Relaxed structures from a DFT study of one H2 molecule in amorphous Sc2O3

They can include metastable forms, forms that only their symmetry keeps from distorting, and reference structures, such as a clean host or a free molecule. Many lattices were held, and may come from another functional. Learned potentials proposed many of the starting structures, and made any amorphous part.

A cell of the film with one added H2 (2 H, 63 O and 42 Sc atoms), relaxed in r2SCAN+rVV10:
107
Lattice="10.5868 -0.1743 -0.2127 -0.1764 10.6296 -0.2888 -0.2137 -0.2907 10.9899" pbc="T T T"
O 7.795 7.983 -0.172
O 10.139 2.027 -0.097
O 2.21 1.639 -0.046
Sc 1.299 5.801 0.061
Sc 6.768 5.925 0.199
Sc 5.454 10.42 0.205
O 7.657 3.99 0.619
O 2.392 4.144 0.569
Sc 3.951 7.604 0.63
O 10.326 4.671 0.89
H 9.55 7.101 1.033
O 6.972 1.218 1.133
O 4.918 3.312 1.077
Sc 2.596 -0.043 1.155
O 9.179 9.927 1.377
Sc 0.974 2.865 1.451
H 10.026 7.504 1.463
O 5.11 6.12 1.563
O 2.438 6.449 1.621
O 5.755 8.937 1.658
Sc 7.736 8.509 1.791
O 4.391 0.676 1.998
O 7.707 6.355 2.086
Sc 8.716 4.43 2.22
Sc 3.639 4.7 2.208
O 2.965 8.927 2.193
Sc 8.682 1.318 2.329
O 1.476 0.937 2.612
Sc 5.687 2.171 2.628
O 9.987 2.775 2.639
O 7.464 2.967 3.216
O 1.926 3.716 3.163
O 0.303 8.305 3.188
Sc 4.4 9.915 3.245
Sc 0.052 10.223 3.302
Sc 5.885 6.841 3.351
Sc 2.148 7.368 3.404
O 4.507 3.323 3.683
O 7.686 8.243 3.837
Sc 9.56 6.932 3.92
O 9.121 0.362 4.018
O 3.947 6.035 3.958
Sc 2.643 2.043 4.064
O 9.104 4.955 4.121
O 6.034 0.62 4.385
O 0.881 6.05 4.424
O 5.144 8.48 4.432
Sc 0.331 3.973 4.514
O 3.424 0.287 4.928
O 6.44 5.645 4.91
Sc 7.638 3.821 5.061
Sc 6.876 9.697 5.138
O 1.059 2.077 5.25
Sc 4.552 4.611 5.342
O 2.484 8.055 5.376
O 0.315 9.994 5.457
O 9.142 2.72 5.688
O 9.328 7.381 5.749
Sc 9.983 0.919 5.787
O 3.45 2.997 5.833
Sc 4.929 1.51 6.001
Sc 4.39 7.644 6.194
Sc 2.17 9.917 6.246
O 6.055 3.313 6.33
Sc 1.526 6.362 6.316
Sc 7.51 6.716 6.362
O 0.883 4.401 6.563
O 8.589 -0.311 6.741
O 6.323 8.335 6.679
O 3.469 5.845 6.771
O 8.415 4.91 7.027
Sc 9.861 8.853 7.052
O 5.985 0.368 7.234
Sc 2.138 2.687 7.244
Sc 9.946 3.517 7.344
O 3.312 0.947 7.505
O 5.895 6.022 7.706
O 3.509 8.752 7.655
O 0.597 7.297 7.807
O 0.228 1.883 7.951
O 8.414 7.671 8.138
O 1.015 9.871 8.05
Sc 6.774 4.204 8.164
Sc 7.664 0.321 8.463
Sc 4.57 -0.202 8.627
O 2.9 3.732 8.75
Sc 9.559 6.134 8.671
Sc 4.035 5.498 8.818
O 7.654 2.369 9.04
Sc 6.535 7.752 8.958
O 9.124 10.056 9.013
Sc 1.719 8.323 9.289
O 6.185 9.737 9.314
O -0.111 4.528 9.359
O 7.916 5.229 9.609
Sc 0.441 0.714 9.736
O 5.366 4.064 9.678
O 2.609 6.521 9.949
O 4.761 1.128 10.134
O 5.175 6.796 10.12
Sc 9.075 3.487 10.346
O -0.018 7.202 10.339
Sc 3.378 2.72 10.427
Sc 9.405 8.722 10.52
O 3.464 9.199 10.508
Sc 6.204 2.439 10.707
O 0.726 9.606 10.676

A cell of the film with one added H2 (2 H, 63 O and 42 Sc atoms), relaxed in r2SCAN+rVV10:
107
Lattice="10.5868 -0.1743 -0.2127 -0.1764 10.6296 -0.2888 -0.2137 -0.2907 10.9899" pbc="T T T"
O 2.171 1.7 -0.087
O 7.781 7.985 -0.119
O 10.04 1.947 0.095
Sc 1.322 5.853 0.103
Sc 5.477 10.401 0.224
Sc 6.921 5.991 0.256
Sc 4.087 7.538 0.54
O 7.673 4.021 0.63
O 2.474 4.208 0.591
O 10.383 4.652 0.876
Sc 2.589 0.031 1.128
O 7.039 1.209 1.091
O 4.948 3.274 1.094
O 9.275 9.861 1.222
Sc 1.024 2.961 1.48
O 5.24 6.075 1.587
O 2.555 6.57 1.61
O 5.668 8.829 1.669
Sc 7.795 8.554 1.837
Sc 8.985 1.26 1.92
O 4.431 0.631 1.993
O 7.92 6.437 2.121
Sc 3.726 4.712 2.22
Sc 8.738 4.403 2.261
O 1.504 1.096 2.544
O 2.517 9.24 2.488
H 7.053 10.4 2.623
Sc 5.754 2.143 2.668
O 10.028 2.845 2.659
O 0.073 8.142 2.99
O 7.445 3.039 3.209
O 1.963 3.808 3.179
Sc 0.323 10.087 3.189
H 7.909 -0.196 3.265
Sc 4.259 9.956 3.298
Sc 5.868 6.905 3.377
Sc 2.028 7.374 3.39
O 4.525 3.311 3.692
O 9.498 0.423 3.755
Sc 9.434 6.906 3.895
O 7.596 8.233 3.924
O 3.966 6.063 3.96
Sc 2.64 2.117 4.074
O 9.102 4.917 4.174
O 0.849 6.07 4.44
O 5.919 0.653 4.456
Sc 0.345 4.013 4.515
O 5.046 8.523 4.473
O 6.444 5.66 4.906
O 3.356 0.362 4.975
Sc 7.619 3.79 5.06
Sc 6.714 9.672 5.25
O 1.063 2.149 5.281
Sc 4.556 4.631 5.341
O 2.438 8.05 5.393
O 0.357 9.938 5.377
Sc 9.994 0.871 5.611
O 9.011 2.597 5.761
O 9.322 7.349 5.779
O 3.428 3.054 5.855
Sc 4.885 1.558 6.04
Sc 4.318 7.629 6.209
O 6.027 3.327 6.347
Sc 1.462 6.368 6.336
Sc 2.159 9.938 6.256
Sc 7.503 6.687 6.366
O 8.402 10.291 6.362
O 0.802 4.418 6.593
O 6.269 8.301 6.737
O 3.424 5.846 6.771
O 8.404 4.899 7.037
Sc 9.847 8.85 7.026
O 5.985 0.348 7.223
Sc 2.094 2.707 7.25
Sc 9.88 3.437 7.348
O 3.324 0.977 7.541
O 5.88 5.986 7.702
O 3.478 8.76 7.7
O 0.593 7.315 7.867
O 0.24 1.859 7.97
O 1.008 9.888 8.018
Sc 6.766 4.179 8.168
O 8.425 7.669 8.193
Sc 7.692 0.331 8.419
Sc 4.593 -0.189 8.632
Sc 9.582 6.09 8.664
O 2.844 3.75 8.759
Sc 4.023 5.448 8.79
Sc 6.534 7.737 8.944
O 7.707 2.359 9.036
O 9.128 10.068 8.954
Sc 1.796 8.354 9.257
O 6.198 9.724 9.305
O -0.122 4.48 9.359
O 5.315 3.947 9.606
O 7.922 5.214 9.613
Sc 0.439 0.698 9.71
O 2.63 6.525 9.916
O 5.225 6.707 10.113
O 4.756 1.091 10.173
Sc 3.399 2.74 10.411
Sc 9.085 3.487 10.366
O -0.097 7.123 10.444
Sc 9.404 8.658 10.431
O 3.481 9.147 10.586
O 0.759 9.592 10.615
Sc 6.206 2.441 10.73

A cell of the film with one added H2 (2 H, 63 O and 42 Sc atoms), relaxed in r2SCAN+rVV10:
107
Lattice="10.5868 -0.1743 -0.2127 -0.1764 10.6296 -0.2888 -0.2137 -0.2907 10.9899" pbc="T T T"
O 10.235 2.063 -0.265
O 7.798 8.014 -0.138
O 2.247 1.602 -0.048
Sc 1.278 5.822 0.106
Sc 6.852 5.992 0.234
Sc 5.439 10.434 0.222
O 7.66 4.013 0.618
O 2.388 4.136 0.567
Sc 3.976 7.593 0.646
O 10.347 4.597 0.907
O 4.906 3.326 1.07
Sc 2.581 -0.072 1.166
O 6.886 1.243 1.249
Sc 0.955 2.844 1.423
O 9.153 9.969 1.373
O 5.181 6.128 1.6
O 2.479 6.437 1.637
O 5.755 8.949 1.686
Sc 7.748 8.542 1.822
O 4.346 0.685 2.012
O 7.893 6.411 2.085
Sc 8.736 4.402 2.218
Sc 3.64 4.708 2.206
O 2.953 8.924 2.215
Sc 8.548 1.317 2.523
O 1.452 0.898 2.61
Sc 5.632 2.193 2.639
O 9.948 2.699 2.623
O 0.185 8.233 3.008
O 1.897 3.703 3.141
O 7.42 2.997 3.247
Sc 4.405 9.92 3.248
Sc 0.011 10.166 3.263
Sc 5.876 6.874 3.392
Sc 2.1 7.373 3.393
O 4.467 3.368 3.68
Sc 9.518 6.901 3.863
O 7.654 8.218 3.887
Sc 2.624 2.037 4.044
O 3.947 6.072 3.977
O 9.063 0.257 4.088
O 9.118 4.917 4.12
O 6.046 0.64 4.372
O 0.874 6.053 4.411
Sc 0.333 3.968 4.51
O 5.124 8.505 4.465
O 3.444 0.313 4.918
O 6.443 5.658 4.913
Sc 7.634 3.841 5.09
O 1.057 2.087 5.245
Sc 6.888 9.726 5.162
Sc 4.531 4.632 5.349
O 2.458 8.057 5.387
O 0.35 9.983 5.381
O 9.118 2.68 5.69
O 9.4 7.346 5.74
Sc 10.01 0.897 5.797
O 3.439 3.009 5.817
Sc 4.935 1.536 6.001
Sc 4.386 7.626 6.207
Sc 2.195 9.945 6.19
O 6.03 3.33 6.323
Sc 1.455 6.389 6.327
Sc 7.544 6.744 6.349
O 8.444 10.296 6.464
O 0.846 4.413 6.555
O 6.318 8.339 6.69
O 3.405 5.855 6.784
O 8.389 4.904 7.008
Sc 9.896 8.828 7.072
O 6.047 0.4 7.224
Sc 2.131 2.714 7.229
Sc 9.91 3.512 7.343
O 3.359 0.974 7.492
O 5.844 6.034 7.686
O 3.535 8.76 7.684
O 0.246 1.879 7.917
O 0.607 7.313 7.921
O 1.093 9.894 7.969
O 8.399 7.646 8.119
Sc 6.747 4.214 8.155
Sc 7.728 0.317 8.483
Sc 4.636 -0.169 8.597
Sc 9.553 6.148 8.743
O 2.86 3.742 8.754
Sc 4.012 5.492 8.825
Sc 6.529 7.742 8.949
O 9.258 9.957 8.907
O 7.682 2.423 8.992
Sc 1.905 8.395 9.2
O -0.12 4.544 9.346
O 6.199 9.726 9.309
O 5.325 4.013 9.639
O 7.878 5.245 9.599
Sc 0.524 0.689 9.666
O 2.593 6.55 9.97
O 4.79 1.121 10.135
O 5.188 6.771 10.137
Sc 9.077 3.509 10.322
Sc 3.376 2.723 10.419
Sc 9.443 8.717 10.542
O 3.502 9.186 10.53
H 8.494 0.779 10.568
O -0.22 7.094 10.575
O 0.792 9.536 10.601
H 7.852 0.389 10.662
Sc 6.196 2.466 10.715

A cell of the film with one added H2 (2 H, 63 O and 42 Sc atoms), relaxed in r2SCAN+rVV10:
107
Lattice="10.5868 -0.1743 -0.2127 -0.1764 10.6296 -0.2888 -0.2137 -0.2907 10.9899" pbc="T T T"
O 7.812 7.973 -0.165
O 2.183 1.658 -0.058
O 10.06 1.941 0.072
Sc 1.325 5.826 0.1
Sc 6.846 5.946 0.186
Sc 5.481 10.428 0.193
O 7.718 3.995 0.628
O 2.451 4.159 0.592
Sc 4.006 7.609 0.637
O 10.398 4.621 0.874
Sc 2.613 -0.037 1.128
O 7.024 1.202 1.12
O 4.958 3.282 1.111
O 9.229 9.894 1.273
Sc 1.017 2.909 1.479
O 5.211 6.121 1.575
O 2.531 6.447 1.633
O 5.746 8.923 1.65
Sc 7.761 8.551 1.783
O 4.42 0.666 1.978
Sc 8.873 1.329 2.06
O 7.896 6.426 2.085
Sc 8.791 4.447 2.219
Sc 3.722 4.694 2.227
O 2.918 8.961 2.199
O 1.499 0.941 2.596
Sc 5.778 2.125 2.679
O 10.063 2.826 2.674
O 0.198 8.181 2.98
O 7.519 3.004 3.167
O 1.99 3.731 3.179
Sc 4.4 9.913 3.223
Sc 0.097 10.137 3.195
Sc 5.925 6.872 3.363
Sc 2.097 7.357 3.374
O 4.561 3.289 3.703
O 9.258 0.412 3.838
O 7.675 8.295 3.829
Sc 9.501 6.938 3.867
O 4.011 6.035 3.967
Sc 2.673 2.046 4.067
O 9.154 4.963 4.124
O 6.05 0.618 4.372
O 0.903 6.058 4.441
O 5.141 8.493 4.444
Sc 0.37 3.986 4.532
O 3.457 0.299 4.915
O 6.506 5.672 4.895
Sc 7.694 3.816 5.011
Sc 6.827 9.678 5.177
O 1.121 2.091 5.292
Sc 4.611 4.608 5.341
O 0.341 9.961 5.336
O 2.489 8.055 5.354
Sc 9.996 0.892 5.651
O 9.199 2.715 5.654
O 9.324 7.388 5.737
O 3.494 3.009 5.862
Sc 4.959 1.526 5.98
O 6.133 3.328 6.231
Sc 4.38 7.634 6.179
Sc 2.168 9.931 6.194
Sc 1.532 6.364 6.329
Sc 7.546 6.684 6.386
O 0.908 4.407 6.595
O 8.615 -0.308 6.68
O 6.325 8.297 6.708
O 3.486 5.855 6.781
O 8.446 4.892 7.042
Sc 9.862 8.84 7.037
O 6.004 0.312 7.186
Sc 2.147 2.674 7.244
Sc 9.96 3.483 7.339
O 3.302 0.91 7.489
O 5.92 5.982 7.719
O 3.496 8.742 7.67
O 0.616 7.297 7.855
O 0.247 1.873 7.976
O 1.015 9.885 7.989
H 5.373 2.267 8.121
H 4.758 2.694 8.129
Sc 6.801 4.187 8.167
O 8.456 7.657 8.171
Sc 7.695 0.317 8.429
Sc 4.583 -0.204 8.616
Sc 9.603 6.098 8.704
O 2.998 3.7 8.753
Sc 4.073 5.508 8.847
Sc 6.553 7.763 8.946
O 7.683 2.347 9.035
O 9.138 10.053 8.97
Sc 1.844 8.368 9.213
O 6.21 9.745 9.29
O -0.07 4.483 9.366
O 7.963 5.187 9.603
Sc 0.444 0.688 9.717
O 5.439 4.154 9.78
O 2.624 6.545 9.954
O 4.782 1.121 10.148
O 5.202 6.829 10.121
Sc 9.109 3.455 10.348
Sc 3.393 2.709 10.468
O -0.113 7.107 10.489
Sc 9.426 8.667 10.465
O 3.501 9.211 10.489
O 0.776 9.567 10.6
Sc 6.218 2.465 10.755

A cell of the film with one added H2 (2 H, 63 O and 42 Sc atoms), relaxed in r2SCAN+rVV10:
107
Lattice="10.5868 -0.1743 -0.2127 -0.1764 10.6296 -0.2888 -0.2137 -0.2907 10.9899" pbc="T T T"
O 2.169 1.66 -0.06
O 7.766 8.006 -0.125
O 10.075 1.986 -0.002
Sc 1.276 5.836 0.123
Sc 5.445 10.444 0.218
Sc 6.826 5.998 0.255
O 2.401 4.169 0.593
O 7.642 4.04 0.663
Sc 3.956 7.616 0.656
O 10.343 4.637 0.897
Sc 2.575 -0.022 1.14
O 4.896 3.31 1.13
O 6.968 1.223 1.157
O 9.172 9.935 1.333
Sc 0.973 2.906 1.466
O 5.167 6.141 1.613
O 2.483 6.453 1.654
O 5.715 8.95 1.682
Sc 7.717 8.573 1.831
O 4.371 0.686 2.007
O 7.858 6.45 2.108
Sc 8.757 1.349 2.216
Sc 8.747 4.455 2.236
Sc 3.664 4.7 2.242
O 2.893 8.963 2.211
O 1.454 0.943 2.605
Sc 5.707 2.158 2.685
O 10.01 2.82 2.665
O 0.158 8.215 3.001
O 7.48 2.979 3.219
O 1.941 3.729 3.181
Sc 4.364 9.922 3.243
Sc 0.045 10.164 3.232
Sc 5.87 6.871 3.403
Sc 2.055 7.375 3.391
O 4.524 3.322 3.729
O 9.176 0.402 3.93
Sc 9.472 6.948 3.89
O 7.631 8.28 3.882
O 3.957 6.054 4.001
Sc 2.628 2.054 4.063
O 9.082 4.981 4.133
O 6.005 0.626 4.408
O 0.846 6.073 4.443
O 5.092 8.5 4.466
Sc 0.312 3.983 4.55
O 3.408 0.302 4.933
O 6.452 5.646 4.925
Sc 7.65 3.829 5.056
Sc 6.789 9.681 5.205
O 1.097 2.068 5.3
Sc 4.543 4.624 5.38
O 2.429 8.077 5.377
O 0.305 9.976 5.359
O 9.294 2.807 5.553
Sc 9.988 0.906 5.718
O 9.319 7.353 5.772
O 3.433 3.019 5.859
Sc 4.873 1.514 6.005
Sc 4.324 7.65 6.203
Sc 2.129 9.955 6.215
O 6.029 3.314 6.344
Sc 1.459 6.399 6.341
Sc 7.503 6.692 6.403
O 8.412 10.258 6.423
O 0.893 4.433 6.593
O 6.271 8.296 6.723
H 8.039 1.769 6.828
O 3.415 5.879 6.801
H 7.315 1.92 6.934
O 8.37 4.863 7.046
Sc 9.822 8.831 7.069
O 5.932 0.317 7.224
Sc 2.113 2.695 7.256
Sc 9.944 3.541 7.332
O 3.293 0.962 7.516
O 5.856 5.993 7.735
O 3.441 8.766 7.689
O 0.569 7.308 7.909
O 0.162 1.892 7.957
O 0.976 9.912 7.998
Sc 6.725 4.203 8.213
O 8.389 7.656 8.175
Sc 7.651 0.324 8.467
Sc 4.544 -0.185 8.65
O 2.85 3.749 8.77
Sc 3.992 5.501 8.847
Sc 9.538 6.128 8.768
Sc 6.501 7.756 8.975
O 9.095 10.058 9.005
O 7.596 2.358 9.175
Sc 1.817 8.396 9.223
O 6.167 9.744 9.318
O -0.146 4.509 9.376
O 7.873 5.223 9.629
Sc 0.402 0.719 9.733
O 5.296 4.041 9.693
O 2.571 6.57 9.979
O 4.743 1.137 10.159
O 5.16 6.793 10.15
Sc 3.365 2.744 10.44
Sc 9.046 3.465 10.369
Sc 9.39 8.71 10.526
O 3.471 9.221 10.51
O -0.194 7.119 10.551
O 0.738 9.58 10.615
Sc 6.173 2.47 10.768

A cell of the film with one added H2 (2 H, 63 O and 42 Sc atoms), relaxed in r2SCAN+rVV10:
107
Lattice="10.6758 -0.2415 -0.0293 -0.237 10.7032 0.0977 -0.0267 0.1003 10.9111" pbc="T T T"
Sc 3.26 2.126 0.135
Sc 8.998 8.558 0.055
Sc 8.203 1.509 0.219
Sc 6.209 3.966 0.279
O 9.479 10.417 0.413
Sc 5.558 10.079 0.493
Sc 8.905 5.396 0.592
O 1.45 1.069 0.913
O 2.523 3.833 0.863
O 2.089 6.802 0.872
Sc 6.146 7.103 0.93
O 8.05 3.563 1.132
Sc 3.525 5.529 1.344
O 9.702 7.125 1.424
O -0.065 4.826 1.476
O 7.266 8.784 1.49
Sc 2.641 10.307 1.533
O 6.516 0.945 1.559
H 0.831 8.666 1.659
O 3.707 1.616 2.105
O 7.427 5.96 2.118
O 8.989 1.256 2.21
O 5.37 3.882 2.172
O 4.332 9.408 2.165
Sc 0.052 0.452 2.367
H 0.961 8.864 2.383
Sc 9.541 3.133 2.472
Sc 0.859 6.533 2.463
O 4.874 6.623 2.483
Sc 2.373 3.058 2.809
O 2.268 5.12 2.949
Sc 8.568 7.528 3.04
Sc 7.457 10.423 3.008
Sc 5.41 2.007 3.077
O 0.551 2.419 3.296
O 9.217 9.462 3.288
O 1.615 10.488 3.309
Sc 6.081 5.308 3.578
Sc 4.285 8.155 3.725
O 2.264 7.445 3.925
O 10.173 6.737 4.05
O 6.902 1.04 4.246
O 9.053 3.629 4.32
O 6.394 9.036 4.38
O 3.413 3.517 4.469
O 7.615 6.35 4.779
O 4.402 1.12 4.863
Sc 2.823 5.438 4.861
O 6.102 3.694 4.991
Sc 2.345 10.689 5.089
O 4.812 6.315 5.167
Sc 0.215 2.919 5.296
O 0.773 4.905 5.334
Sc 9.331 5.329 5.407
Sc 0.867 7.714 5.466
O 3.837 9.246 5.466
Sc 7.769 2.384 5.551
O 9.48 1.367 5.717
Sc 5.537 10.521 5.675
O 1.543 1.512 5.877
Sc 7.387 8.131 5.97
O 0.905 9.56 5.989
Sc 4.392 2.802 6.052
O 2.325 6.691 6.489
Sc 6.36 5.162 6.638
Sc 10.535 -0.053 6.728
O 8.667 9.432 6.653
O 8.228 4.053 6.845
O 10.31 6.423 6.924
Sc 3.971 7.745 6.896
O 6.692 1.144 6.982
O 2.935 4.025 7.14
O 5.939 8.951 7.242
Sc 1.16 5.249 7.428
O 7.504 6.677 7.42
O 0.258 3.407 7.503
O 5.453 3.694 7.635
Sc 2.02 2.238 7.735
O 3.915 1.314 7.765
O 4.977 6.286 7.96
Sc 7.612 10.403 8.216
O 1.302 0.356 8.349
O 9.412 0.897 8.463
O 3.005 8.468 8.479
Sc 9.136 3.128 8.569
Sc 9.188 6.742 8.599
Sc 5.759 1.931 8.768
Sc 4.023 4.777 8.862
Sc 6.287 7.581 8.927
Sc 2.867 10.317 9.073
O 8.026 8.682 9.203
O 2.038 5.546 9.299
O 9.8 4.958 9.51
O 1.817 2.631 9.665
O 7.35 2.972 9.661
O 6.861 0.419 9.806
O 10.44 7.723 9.763
Sc 1.731 7.686 9.968
Sc 0.339 1.02 10.056
O 4.716 3.164 10.081
O 7.527 6.47 10.339
O 5.335 8.428 10.443
O 9.996 2.51 10.489
O 4.135 0.439 10.569
Sc 0.821 4.247 10.566
O 1.885 9.552 10.698
O 4.952 5.657 10.779

A cell of the film with one added H2 (2 H, 63 O and 42 Sc atoms), relaxed in r2SCAN+rVV10:
107
Lattice="10.6758 -0.2415 -0.0293 -0.237 10.7032 0.0977 -0.0267 0.1003 10.9111" pbc="T T T"
Sc 8.995 8.545 0.106
Sc 8.227 1.495 0.205
Sc 3.288 2.115 0.159
Sc 6.269 3.982 0.267
O 9.496 10.402 0.422
Sc 5.542 10.079 0.502
Sc 8.993 5.471 0.599
O 2.555 3.853 0.846
O 1.463 1.095 0.925
Sc 6.169 7.099 0.946
O 2.181 6.989 0.968
O 8.121 3.616 1.089
Sc 3.531 5.569 1.336
O -0.007 4.859 1.459
O 9.774 7.206 1.544
O 7.274 8.792 1.492
Sc 2.579 10.231 1.464
O 6.505 0.952 1.551
O 3.678 1.606 2.141
O 7.477 5.989 2.129
O 8.977 1.276 2.199
O 5.437 3.872 2.168
O 4.309 9.401 2.15
Sc 0.034 0.434 2.344
Sc 9.565 3.148 2.447
Sc 0.892 6.593 2.501
O 4.899 6.616 2.499
Sc 2.375 3.092 2.793
O 2.287 5.145 2.939
Sc 7.438 10.44 3.016
Sc 5.402 2.008 3.07
Sc 8.589 7.554 3.099
O 1.527 10.249 3.185
O 0.57 2.402 3.279
O 9.18 9.499 3.328
Sc 6.118 5.304 3.574
Sc 4.304 8.171 3.728
O 2.281 7.431 3.955
O 10.192 6.742 4.096
O 6.886 1.046 4.252
O 9.069 3.645 4.297
O 6.337 9.036 4.376
O 3.437 3.534 4.454
O 7.627 6.357 4.791
O 4.382 1.116 4.854
Sc 2.847 5.448 4.869
O 6.109 3.701 4.998
Sc 2.312 10.67 4.964
O 4.837 6.317 5.197
Sc 0.239 2.928 5.276
O 0.795 4.91 5.339
Sc 9.341 5.328 5.422
Sc 7.773 2.397 5.537
Sc 0.89 7.707 5.468
O 3.801 9.256 5.474
O 9.492 1.4 5.712
Sc 5.513 10.537 5.69
O 1.577 1.513 5.817
O 0.886 9.582 5.909
Sc 4.397 2.804 6.042
Sc 7.338 8.136 5.969
O 2.337 6.688 6.51
Sc 6.349 5.171 6.637
O 8.568 9.506 6.564
Sc 10.512 -0.043 6.69
O 8.238 4.053 6.84
Sc 3.964 7.756 6.928
O 6.702 1.155 6.979
O 10.325 6.407 6.952
O 2.952 4.039 7.143
O 5.907 8.947 7.271
Sc 1.175 5.243 7.443
O 7.501 6.677 7.425
O 0.284 3.389 7.487
O 5.457 3.701 7.641
Sc 2.036 2.236 7.706
O 3.939 1.308 7.761
H 0.066 8.899 7.775
O 4.974 6.293 7.989
Sc 7.607 10.387 8.215
O 1.322 0.4 8.285
H 10.354 8.88 8.345
O 9.429 0.846 8.453
Sc 9.152 3.082 8.546
O 2.954 8.458 8.512
Sc 9.171 6.654 8.621
Sc 5.779 1.937 8.757
Sc 4.034 4.767 8.887
Sc 6.304 7.574 8.939
Sc 2.847 10.33 9.033
O 8.1 8.659 9.194
O 2.035 5.555 9.344
O 9.795 4.862 9.473
O 1.866 2.608 9.656
O 7.376 2.949 9.653
O 6.852 0.404 9.805
O 10.367 7.416 10.005
Sc 1.687 7.681 10.033
Sc 0.397 0.965 10.057
O 4.752 3.147 10.101
O 7.536 6.449 10.351
O 10.026 2.453 10.476
Sc 0.824 4.192 10.548
O 5.361 8.422 10.451
O 4.082 0.38 10.578
O 1.676 9.632 10.614
O 4.967 5.656 10.79

A cell of the film with one added H2 (2 H, 63 O and 42 Sc atoms), relaxed in r2SCAN+rVV10:
107
Lattice="10.6758 -0.2415 -0.0293 -0.237 10.7032 0.0977 -0.0267 0.1003 10.9111" pbc="T T T"
Sc 3.251 2.109 0.149
Sc 8.228 1.428 0.189
Sc 6.207 3.873 0.341
O 9.468 10.403 0.414
Sc 5.533 10.066 0.501
Sc 8.954 5.446 0.614
O 2.55 3.855 0.842
O 1.441 1.087 0.925
O 2.163 6.942 0.938
Sc 6.185 7.101 0.949
O 8.092 3.605 1.077
Sc 3.54 5.57 1.343
O 6.49 0.972 1.531
O -0.029 4.847 1.474
O 9.801 7.203 1.464
O 7.255 8.814 1.506
Sc 2.59 10.259 1.497
O 3.655 1.598 2.131
O 7.483 5.976 2.143
O 8.963 1.26 2.203
O 5.407 3.856 2.217
O 4.309 9.422 2.17
Sc 0.019 0.422 2.34
Sc 9.542 3.132 2.444
Sc 0.893 6.585 2.483
O 4.902 6.619 2.513
Sc 2.359 3.093 2.796
O 2.287 5.141 2.935
Sc 7.424 10.431 3.014
Sc 5.375 1.984 3.08
Sc 8.614 7.553 3.055
O 1.511 10.251 3.203
O 0.552 2.398 3.283
O 9.17 9.49 3.339
Sc 6.115 5.319 3.607
Sc 4.296 8.169 3.728
O 2.276 7.429 3.949
O 10.195 6.737 4.068
O 6.87 1.053 4.248
O 9.051 3.637 4.298
O 6.331 9.052 4.384
O 3.412 3.526 4.462
O 4.357 1.113 4.846
O 7.635 6.376 4.783
Sc 2.838 5.448 4.861
O 6.1 3.723 5.028
Sc 2.299 10.661 4.982
O 4.827 6.326 5.206
Sc 0.212 2.921 5.277
O 0.785 4.898 5.335
Sc 9.338 5.331 5.408
Sc 7.753 2.402 5.545
Sc 0.878 7.71 5.474
O 3.791 9.252 5.47
O 9.466 1.397 5.737
Sc 5.491 10.532 5.682
O 1.539 1.498 5.832
Sc 4.384 2.8 6.048
Sc 7.364 8.145 5.951
O 0.901 9.568 5.958
O 2.332 6.684 6.503
O 8.644 9.463 6.589
Sc 10.533 -0.052 6.694
Sc 6.356 5.161 6.69
O 8.231 4.057 6.857
O 10.321 6.414 6.927
Sc 3.969 7.741 6.909
O 6.669 1.157 6.967
O 2.939 4.023 7.155
O 5.913 8.973 7.243
Sc 1.177 5.245 7.437
O 7.499 6.717 7.42
O 0.27 3.403 7.502
O 5.429 3.661 7.641
O 3.903 1.285 7.741
Sc 2.013 2.226 7.713
O 4.977 6.307 8.007
Sc 7.623 10.437 8.171
O 1.288 0.352 8.303
O 9.429 0.891 8.466
O 2.993 8.461 8.504
Sc 9.16 3.078 8.569
Sc 9.194 6.735 8.588
Sc 5.727 1.867 8.776
Sc 4.042 4.768 8.886
Sc 6.307 7.68 8.921
H 6.911 4.533 9.043
Sc 2.846 10.323 9.038
O 8.077 8.737 9.128
H 6.84 5.255 9.241
O 2.037 5.549 9.334
O 9.768 4.936 9.526
O 1.834 2.597 9.654
O 7.374 2.807 9.653
O 6.833 0.329 9.783
O 10.439 7.685 9.767
Sc 1.721 7.703 10
Sc 0.371 0.964 10.057
O 4.724 3.134 10.091
O 7.662 6.706 10.424
O 4.115 0.422 10.543
O 10.02 2.472 10.488
O 5.317 8.401 10.469
Sc 0.816 4.213 10.56
O 1.774 9.619 10.658
O 5.025 5.624 10.842
Sc 8.952 8.628 10.938
